DFT results

We ran r²SCAN+rVV10 on W2Sn2Te5S3 (space group P1) and found that its compression modulus is 26 GPa.
We ran DFT-PBEsol on a (1 0 0)-oriented surface of UCu2Si2 (space group I4/mmm) (d_slab = 7.8 Å) and found that its electron work function is 4.08 eV.
We ran HSEsol+SOC on a (1 0 0)-oriented surface of Ag5F3Br2 (space group C2/m) (d_slab = 20.6 Å) and found that its calculated electronic band gap is 0.98 eV.
We ran DFT-r2SCAN on LaAg2Al3 (space group P6/mmm) and found that its cell parameter a is 5.602 Å and its c is 4.374 Å.
We ran SevenNet-l3i5 (machine-learned potential) on Rh4Co (space group C2/m) and found that its V/N is 13.6 Å3/atom.
We ran DFT-HSE06 on PtPd9Au2 (space group P4/mmm) and found that its mean density of states in a window of roughly ±0.4 eV centred on EF is 1.017 states/eV per atom.
We ran DFT-r2SCAN on BaNi2Ga2 (space group I4/mmm) and found that its V/N is 19.5 Å3/atom.
When a (11-20)-oriented surface of Be2Zn3Se5 (space group R3m) (d_slab = 5.8 Å) is calculated with MACE-MPA-0 (machine-learned potential), the surface energy per unit area is 0.31 J/m^2.
When a Pb atom occupying a Bi lattice site (Pb_Bi) in LuBi2O4At (space group P4/mmm) (1/8 substitution) is calculated with BEEF-vdW, the calculated largest eigenvalue gap in the neighborhood of the Fermi level is 0.896 eV and the calculated E_gap (HOMO-LUMO) is 0.000 eV.
We ran vdW-DF3-opt1 on Na4Cd4P2BiSb (space group Pm) and found that its calculated electronic band gap is 0.00 eV.
We ran DFT-r2SCAN on a Cd atom occupying a Pd lattice site (Cd_Pd) (13-fold site) in Pd6Al5 (space group C2/m) (1/18 substitution) (remark: doubtful: a label or description may not fit the structure that was computed) and found that its substitution energy is 0.95 eV.
When a (1 0 0)-oriented surface of HfNb2Ga2 (space group P4/mbm) (d_slab = 17.5 Å) is calculated with DFT-r2SCAN, the average nearest-neighbor distance is 2.624 Å, the film thickness measured between the outermost atomic centers is 16.14 Å and the shortest interatomic distance is 2.479 Å.